{"formula": "NiAl", "sg": "No. 221", "case": "(4 4 -1) free surface, unreconstructed, vicinal to (110), lowest-energy edge termination in PBEsol at midway chemical potentials, whose least coordinated atom is Al with 7 neighbours, with 0.5 more Al atoms per period than the crystal and its terraces would have", "xc": "r2SCAN+rVV10 on rescaled PBEsol geometries", "remark": "not checked against measurements", "work function [eV]": 4.7}
{"formula": "RuAl", "sg": "Pm-3m", "case": "(5 -1 1) surface, unreconstructed, vicinal to Al-ended (100), lowest-energy edge termination in PBEsol at midway chemical potentials, whose least coordinated atom is Al with 6 neighbours, stoichiometric", "xc": "LDA on rescaled PBEsol geometries", "remark": "not checked against measurements", "work function [eV]": 3.9}
{"formula": "Cu", "sg": "No. 225", "case": "(775) facet, unreconstructed, vicinal to (111)", "expt.": "Cu (Fm-3m): work function 4.6 eV (typical value)", "xc": "RPBE on rescaled PBEsol geometries", "remark": "not checked against measurements", "work function [eV]": 4.4}
{"formula": "Rh(111) covered with two pseudomorphic monolayers of Co", "xc": "RPBE", "remark": "the added element's arrangement is assumed", "work function [eV]": 4.3}
{"formula": "Ru", "sg": "No. 194", "case": "(1 1 -2 14) free surface, unreconstructed, vicinal to (0001)", "xc": "LDA on rescaled PBEsol geometries", "remark": "not checked against measurements", "work function [eV]": 5.0}
{"formula": "Ir(111) slab with a p(2×2) array of O adatoms in threefold fcc positions (¼ monolayer)", "xc": "RPBE on r2SCAN+rVV10 geometries", "work function [eV]": 5.5}
{"formula": "Mo", "sg": "No. 229", "case": "(901) facet, unreconstructed, vicinal to (100)", "expt.": "Mo (bcc, Im-3m): work function 4.6 eV", "xc": "LDA on rescaled PBEsol geometries", "remark": "not checked against measurements", "work function [eV]": 4.2}
{"formula": "Al3Sc", "case": "(111) facet, L12 structure, unreconstructed", "xc": "RPBE on rescaled PBEsol geometries", "remark": "not checked against measurements", "work function [eV]": 4.2}
{"formula": "bare TiN(111), ending in Ti", "xc": "RPBE on r2SCAN+rVV10 geometries", "work function [eV]": 4.5}